Calculations on Cs2PbClI3Br2 (Fmm2) with DFT-HSE06 (remark: doubtful: the cell and its end members may not have kept one structure) yield an energy relative to the composition-weighted average of Cs2PbClBr5 and Cs2PbClI5 in their I4mm forms of 3.627 meV atom⁻¹.